Calculated properties

When In2CrF6 (P-1) is calculated with r²SCAN+U, the specific heat at constant volume at 298 K is 0.496 J g⁻¹ K⁻¹.
We ran r²SCAN+rVV10 on SrCa2P2 (P-3m1) and found that its specific heat at constant volume at 298 K is 0.506 J g⁻¹ K⁻¹.
When Mg3CdS4 (P-43m) is calculated with r2SCAN meta-GGA, the specific heat at constant volume at 298 K is 0.565 J g⁻¹ K⁻¹.
When Sr2GeSe2S2 (P21/m) is calculated with r²SCAN+rVV10, the specific heat at constant volume at 298 K is 0.347 J g⁻¹ K⁻¹.
We ran r²SCAN+U on MgNiPdF6 (P42nm) and found that its specific heat at constant volume at 298 K is 0.622 J g⁻¹ K⁻¹.
We ran r2SCAN meta-GGA on BaPdTeO6 (P312) and found that its specific heat at constant volume at 298 K is 0.357 J g⁻¹ K⁻¹.
When Ge(SO4)2 (C2/c) is calculated with r²SCAN+rVV10, the specific heat at constant volume at 298 K is 0.640 J g⁻¹ K⁻¹.
When perovskite CaSnO3 is calculated with r2SCAN meta-GGA, the specific heat at constant volume at 298 K is 0.474 J g⁻¹ K⁻¹.
We ran r²SCAN+U on Mg3VO4 (P2/c) and found that its specific heat at constant volume at 298 K is 0.793 J g⁻¹ K⁻¹.
We ran r²SCAN+rVV10 on Pd3P2S8 (P-3m1) and found that its specific heat at constant volume at 298 K is 0.433 J g⁻¹ K⁻¹.
We ran r2SCAN meta-GGA on ErZnAsO (P4/nmm) and found that its specific heat at constant volume at 298 K is 0.275 J g⁻¹ K⁻¹.
When Ba4As2S (I-42d) is calculated with r²SCAN+rVV10, the specific heat at constant volume at 298 K is 0.233 J g⁻¹ K⁻¹.